First-principles data

alpha-cristobalite SiO2 (101) surface carrying 4.9 × 10¹⁴ single silanols/cm², gain peak (mostly the antisymmetric N-H stretch of NH2 bonded to Hf) in the infrared difference spectrum (after less before, reacting groups only, field normal to the surface, 20 cm-1 line width) of the step O-HfI3* + NH3 → O-HfI2(NH2)* + HI (earlier: HfI4 binds at O-H and loses I as HI), cell area 1.6 nm²; r2SCAN+rVV10 (remark: such values missed their lab check in r2SCAN+rVV10; the product may have lower forms); harmonic vibrational frequency: 3563 cm⁻¹